First-principles data

We ran Boltzmann equation in r2SCAN on ordered Mg<sub>0.2</sub>Hg<sub>0.8</sub>Te (I-4m2) (remark: without scattering by electrons) and found that its anisotropy factor κ<sub>lat</sub>(max)/κ<sub>lat</sub>(min) at room temperature from the BTE with the r2SCAN meta-GGA is 1.32, its minimum principal component of κ<sub>ph</sub>(300 K) from the BTE at the r²SCAN level is 0.60 W m⁻¹ K⁻¹ and its average κ<sub>L</sub> at room temperature (BTE, r2SCAN) is 0.72 W m⁻¹ K⁻¹.
When Mg2CdSe3 (Cc) is calculated with Boltzmann equation in r2SCAN+rVV10, the anisotropy factor κ<sub>lat</sub>(max)/κ<sub>lat</sub>(min) at room temperature from the BTE with the r2SCAN meta-GGA is 1.16, the κ<sub>lat</sub> along the lowest-conductivity axis (T = 300 K, r2SCAN+rVV10) is 4.95 W m⁻¹ K⁻¹, the mean phonon Γ/ω at room temperature (r2SCAN BTE) is 1.01 % and the average κ<sub>L</sub> at room temperature (BTE, r2SCAN) is 5.30 W m⁻¹ K⁻¹.
When Y2Mn2O7 (Fd-3m) is calculated with Boltzmann equation in r2SCAN (remark: without scattering by spins), the anisotropy factor κ<sub>lat</sub>(max)/κ<sub>lat</sub>(min) at room temperature from the BTE with the r2SCAN meta-GGA is 1.00, the minimum principal component of κ<sub>ph</sub>(300 K) from the BTE at the r²SCAN level is 5.23 W m⁻¹ K⁻¹ and the avg. lattice thermal conductivity (LTC) at room temperature with the r2SCAN meta-GGA is 5.23 W m⁻¹ K⁻¹.
We ran Boltzmann equation in r2SCAN+rVV10 on Mg1 Te3 Zn2 (Cc) and found that its anisotropy factor κ<sub>lat</sub>(max)/κ<sub>lat</sub>(min) at room temperature from the BTE with the r2SCAN meta-GGA is 1.12, its minimum principal component of κ<sub>ph</sub>(300 K) from the BTE at the r²SCAN level is 11.14 W m⁻¹ K⁻¹, its mean phonon Γ/ω at room temperature (r2SCAN BTE) is 1.02 %, its average κ<sub>L</sub> at room temperature (BTE, r2SCAN) is 11.68 W m⁻¹ K⁻¹ and its direction-averaged lattice thermal conductivity κ<sub>L</sub> for 20 nm grains at room temperature from dispersion-corrected r2SCAN is 1.88 W m⁻¹ K⁻¹.
We ran Boltzmann equation in r2SCAN on ordered Ga<sub>1.75</sub>Al<sub>0.25</sub>O<sub>3</sub> (P-1) and found that its anisotropy factor κ<sub>lat</sub>(max)/κ<sub>lat</sub>(min) at room temperature from the BTE with the r2SCAN meta-GGA is 1.52, its minimum principal component of κ<sub>ph</sub>(300 K) from the BTE at the r²SCAN level is 10.58 W m⁻¹ K⁻¹, its mean phonon Γ/ω at room temperature (r2SCAN BTE) is 1.30 %, its average κ<sub>L</sub> at room temperature (BTE, r2SCAN) is 13.21 W m⁻¹ K⁻¹ and its average lattice thermal conductivity at room temperature for a grain size of 20 nm (r2SCAN) is 3.9 W m⁻¹ K⁻¹.
We ran Boltzmann equation in r2SCAN on Pb4ZrTi3O12 (I4mm) and found that its anisotropy factor κ<sub>lat</sub>(max)/κ<sub>lat</sub>(min) at room temperature from the BTE with the r2SCAN meta-GGA is 1.65, its minimum principal component of κ<sub>ph</sub>(300 K) from the BTE at the r²SCAN level is 1.43 W m⁻¹ K⁻¹, its mean phonon Γ/ω at room temperature (r2SCAN BTE) is 5.60 % and its avg. lattice thermal conductivity (LTC) at room temperature with the r2SCAN meta-GGA is 2.06 W m⁻¹ K⁻¹.
When In2SnS (I-42d) is calculated with Boltzmann equation in r2SCAN+rVV10 (remark: without scattering by electrons), the anisotropy factor κ<sub>lat</sub>(max)/κ<sub>lat</sub>(min) at room temperature from the BTE with the r2SCAN meta-GGA is 1.07, the minimum principal component of κ<sub>ph</sub>(300 K) from the BTE at the r²SCAN level is 4.13 W m⁻¹ K⁻¹ and the average κ<sub>L</sub> at room temperature (BTE, r2SCAN) is 4.32 W m⁻¹ K⁻¹.
We ran Boltzmann equation in r2SCAN+rVV10 on As3 In5 Sn1 Te1 (P1) (remark: without scattering by electrons) and found that its anisotropy factor κ<sub>lat</sub>(max)/κ<sub>lat</sub>(min) at room temperature from the BTE with the r2SCAN meta-GGA is 1.04, its minimum principal component of κ<sub>ph</sub>(300 K) from the BTE at the r²SCAN level is 6.33 W m⁻¹ K⁻¹ and its average κ<sub>L</sub> at room temperature (BTE, r2SCAN) is 6.45 W m⁻¹ K⁻¹.